{"formula": "one N2 molecule on unsupported monolayer h-BN containing a four-vacancy cluster (one N site and its three first neighbors) with substitutional O at its 6 edge sites", "case": "TS geometry for crossing the membrane", "xc": "r2SCAN+rVV10", "max. harmonic vib. freq. of the guest (frozen host) [cm^-1]": 2488, "ω_harm of the guest (2nd highest mode, fixed sheet) [cm^-1]": 258, "3rd highest harmonic vibrational frequency of the guest (sheet fixed) [cm^-1]": 252, "4th highest harmonic vibrational frequency of the guest with the sheet fixed [cm^-1]": 245, "5th highest harmonic vibrational frequency of the guest with the sheet fixed [cm^-1]": 238, "imaginary vibrational frequency along the pathway with the membrane atoms frozen [cm^-1]": 112}
{"formula": "one CO molecule on free-standing nanoporous graphene (one C6 ring removed, 6 edge atoms each passivated by one H)", "case": "TS geometry for crossing the membrane", "xc": "r2SCAN+rVV10", "max. harmonic vib. freq. of the guest (frozen host) [cm^-1]": 2105, "ω_harm of the guest (2nd highest mode, fixed sheet) [cm^-1]": 283, "3rd highest harmonic vibrational frequency of the guest (sheet fixed) [cm^-1]": 252, "4th highest harmonic vibrational frequency of the guest with the sheet fixed [cm^-1]": 181, "5th highest harmonic vibrational frequency of the guest with the sheet fixed [cm^-1]": 175, "imaginary vibrational frequency along the pathway with the membrane atoms frozen [cm^-1]": 124}